Computed values

Compound; Space group; Method; Electron effective mass m* [mₑ]
CaGe(BO3)2; R-3, #148; HSE06 with spin-orbit coupling where it matters, over all directions; 1.26
Bi3ScS6; R-3, #148; r2SCAN+rVV10; 0.56
HoMnO4; I41/amd, #141; r2SCAN+rVV10; 3.48
Bi2Ti4O11; C2/m; HSE06 with spin-orbit coupling where it matters; 1.10
In4SiS4; Pa-3, #205; r2SCAN, without spin-orbit coupling, over all directions; 0.20
RbBaPS4; Pnma, #62; r²SCAN; 0.89
ZnBeO2; Pna21; HSE06 with spin-orbit coupling where it matters, over all directions; 0.41
BaGe4O9; P321; r2SCAN, without spin-orbit coupling, over all directions; 0.39
YIn(BO3)2; R-3, #148; HSE06 with spin-orbit coupling where it matters, over all directions; 0.60
La2GaN3; C2/c, #15; r2SCAN+rVV10; 1.35
PbAuO2; P-1, #2; r2SCAN, over all directions; 0.42
Ga4SnSb2Se; I-42m, #121; r2SCAN+rVV10, without spin-orbit coupling, over all directions; 0.05
HgCd2S3; Cc, #9; r²SCAN; 0.12
ZnIn2GeN4; Pc, #7; r2SCAN, without spin-orbit coupling, over all directions; 0.11
Na2CN2 (disodium cyanamide); C2/m, #12; r2SCAN+rVV10, without spin-orbit coupling, over all directions; 0.70
MgCdZn2Se4; I-42m, #121; r2SCAN+rVV10, without spin-orbit coupling, over all directions; 0.15